{"formula": "Cs4H4S2TeSe", "sg": "Cm", "xc": "DFT (PBEsol)", "remark": "doubtful", "hole eff. mass (directional harmonic avg.) [m₀]": 0.917}
{"formula": "BaBeGeO4", "sg": "Cm", "xc": "DFT (PBEsol)", "hole eff. mass (directional harmonic avg.) [m₀]": 2.154}
{"formula": "orthorhombic K2TlPO4", "sg": "Imm2", "xc": "r2SCAN meta-GGA", "remark": "doubtful", "hole eff. mass (directional harmonic avg.) [m₀]": 1.351}
{"formula": "tetragonal K2NiBr5", "sg": "I4mm", "xc": "r2SCAN meta-GGA", "remark": "doubtful", "hole eff. mass (directional harmonic avg.) [m₀]": 1.085}
{"formula": "monoclinic RbTlI2O6", "sg": "Pm", "xc": "MS0", "hole eff. mass (directional harmonic avg.) [m₀]": 0.799}
{"formula": "tetragonal GaAl4As4Sb", "sg": "I-4m2", "xc": "DFT (PBEsol)", "hole eff. mass (directional harmonic avg.) [m₀]": 0.190, "Voigt–Reuss–Hill shear modulus [GPa]": 37.02, "Young's modulus E in the Hill approximation [GPa]": 93.81, "elastic stiffness constant C11 [GPa]": 124.2, "elastic stiffness constant C12 [GPa]": 27.28}
{"formula": "orthorhombic ScGaAl2N4", "sg": "Cmmm", "xc": "r2SCAN meta-GGA", "hole eff. mass (directional harmonic avg.) [m₀]": 0.602}
{"formula": "tetragonal Sr3Lu2Ag2O5Se2", "sg": "I4/mmm", "xc": "r²SCAN+D3(BJ)", "hole eff. mass (directional harmonic avg.) [m₀]": 0.775}
{"formula": "trigonal MgBe2F6", "sg": "P-31m", "xc": "r2SCAN meta-GGA", "remark": "doubtful", "hole eff. mass (directional harmonic avg.) [m₀]": 6.757}
{"formula": "monoclinic InGa3TeSe3", "sg": "Cm", "xc": "r²SCAN+D3(BJ)", "hole eff. mass (directional harmonic avg.) [m₀]": 0.294}
{"formula": "tetragonal Tl2PtBr5F", "sg": "I4mm", "xc": "DFT (PBEsol)", "remark": "doubtful", "hole eff. mass (directional harmonic avg.) [m₀]": 1.738}
{"formula": "rhombohedral HfSn2S6", "sg": "R-3", "xc": "DFT-LDA", "hole eff. mass (directional harmonic avg.) [m₀]": 0.628}